First-principles data

| compound | symmetry | system | method | remark | result |
|---|---|---|---|---|---|
| Al2InBAs4 | No. 160 | (11-20) surface, 3.9 Å slab | LDA | - | ionization potential 5.37 eV |
| VAgSrO4 | No. 11 | substitutional Ti impurity at the vanadium site, sublattice concentration 1/4 | BEEF-vdW | doubtful: it includes the strain energy of another functional's geometry | substitution energy E_sub 0.60 eV |
| AlZnSbTe | No. 160 | - | PET-OMAD-S (machine-learned potential) | - | arithmetic mean of the Voigt and Reuss shear moduli 26.81 GPa; Hill Young's modulus EH 68.05 GPa; elastic constant C11 88.72 GPa; elastic constant C12 31.09 GPa; elastic constant C13 25.86 GPa; elastic constant C33 98.72 GPa |
| Sn5C3Ge2 | P3m1 | - | optB88-vdW | - | density of states within about 0.4 eV of the Fermi energy 0.196 states/eV per atom |
| TlPdYb | No. 157 | substitutional Zn impurity at the Tl site, sublattice concentration 1/9 | r2SCAN-L | doubtful | density of states within about 0.4 eV of the Fermi energy 0.428 states/eV per atom |
| HfTi3C2N2 | P4/mmm | - | optB88-vdW | - | density of states within about 0.4 eV of the Fermi energy 0.323 states/eV per atom |
| Y2Pd2Ga | P4/mbm | - | GGA-PBEsol | - | calculated band-gap energy 0.00 eV |
| TiMo6 | Fmmm | - | LDA | - | density of states within about 0.2 eV of the Fermi energy 0.709 states/eV per atom |